First-principles data

Q: What does PBEsol give for Sc3In3Sb2Se4 (P-1)?
A: The ΔHf is -0.86 eV per atom.

Q: What does PBEsol give for La2ZnPtO6 (R-3)?
A: The ΔHf is -2.28 eV per atom.

Task: estimate the MS-PBEl result for SrCd5 (F-43m).
Answer: ΔHf -0.16 eV per atom

Q: What does r²SCAN-L give for TaTiPt10 (Pmmm) (remark: doubtful: it includes the strain energy of another functional's geometry)?
A: The ΔHf is -0.55 eV per atom.

Q: What does SevenNet-0 (machine-learned potential) give for CoAg3Cu4 (P2/m)?
A: The ΔHf is 0.22 eV per atom.

Q: What does PBEsol give for NbPt5Zn2 (I4/mmm)?
A: The ΔHf is -0.61 eV per atom.

Task: estimate the PBEsol result for Cr4RuIr4 (Imm2).
Answer: ΔHf -0.07 eV per atom

Task: estimate the r²SCAN+D3(BJ) result for C7H4BrNS (P2_1).
Answer: ΔHf 0.02 eV per atom

Task: estimate the r²SCAN result for ordered Sn1.5Si1.5Pb (P3m1).
Answer: ΔHf 0.27 eV per atom

Q: What does r²SCAN give for Au2HfS2Se (C2/m) (remark: doubtful: it includes the strain energy of another functional's geometry)?
A: The ΔHf is -0.75 eV per atom.

Q: What does mBEEF give for Sn2H4O2SSe (Pc) (remark: doubtful: it includes the strain energy of another functional's geometry)?
A: The ΔHf is -0.27 eV per atom.

Q: What does r²SCAN give for TaVIr6 (P-6m2)?
A: The ΔHf is -0.63 eV per atom.

Q: What does r²SCAN+rVV10 give for NiPd4In (Cmmm)?
A: The ΔHf is -0.27 eV per atom.

Q: What does HSE06 give for PtAg2Au2 (Cm)?
A: The ΔHf is -0.03 eV per atom.

Task: estimate the MACE-MPA-0 (machine-learned potential) result for SrCuTe2 (Cmcm).
Answer: ΔHf -0.79 eV per atom

Task: estimate the MACE-MPA-0+D3(BJ) (machine-learned potential) result for Ca2HfTiO6 (P4/mcc).
Answer: ΔHf -3.46 eV per atom

Q: What does r²SCAN give for RhAg2Cu2Al5 (Cm)?
A: The ΔHf is -0.30 eV per atom.

Q: What does GAM give for MnIr4Ge6 (I-42m) (remark: not the ground state)?
A: The ΔHf is -0.17 eV per atom.

Q: What does mBEEF give for MoRuSi (Pnma) (remark: doubtful: it includes the strain energy of another functional's geometry)?
A: The ΔHf is -0.37 eV per atom.

Q: What does AM05 give for MnFe15 (Pm-3m) (remark: doubtful: it includes the strain energy of another functional's geometry)?
A: The ΔHf is 0.02 eV per atom.

Task: estimate the PBEsol result for InGa3As3Sb (R3m).
Answer: ΔHf -0.17 eV per atom

Q: What does HSE06 give for CaIn2Te4 (I422)?
A: The ΔHf is -0.77 eV per atom.

Q: What does PET-OMAD-S (machine-learned potential) give for In6GaP4As3 (R3m)?
A: The ΔHf is -0.21 eV per atom.

Task: estimate the r²SCAN+rVV10 result for SiAsS3 (C2/m).
Answer: ΔHf -0.48 eV per atom